DFT results

crystal & symmetry & functional & result \\
\hline
orthorhombic ThCoGa4 & Cmcm & r²SCAN+rVV10 & density 9.04 g/cm³; energy above competing phases 2 meV/atom; cohesive energy 4.39 eV/atom; states at Fermi level 0.40 per eV per atom \\
HfO2: polar orthorhombic HfO2 with 2 La and 2 H added, and 2 Hf and 1 O removed, in charge state −2, structure dbb3ac & - & our DFT code (PBEsol) & energy from the start -4.85 eV \\
SiC: 4H-SiC with 2 Al, 1 C and 1 N added, and 2 Si removed, in charge state −2, structure c57849 & - & our DFT code (PBEsol) & energy from the start -1.12 eV \\
NV⁻ center in diamond under (+0.6, +0.6, 0)% strain & - & VASP (HSE06) & zero-field splitting D 3235 MHz; rhombic splitting E 0.977 MHz \\